r²SCAN + T-matrix and Boltzmann transport gives Be_Si in zincblende carborundum ([defect] = 1×10²⁰ cm⁻³, q = -2, ignoring scattering from mobile carriers) (remark: this method missed its lab check on dopants that give free carriers; the defect's scattering is probably a little low; the change in the bonds probably reaches beyond the atoms calculated) a phonon thermal conductivity degradation (T = 300 K) of 22 % and a defect contribution to the thermal resistivity at 300 K of 0.56 m K/kW.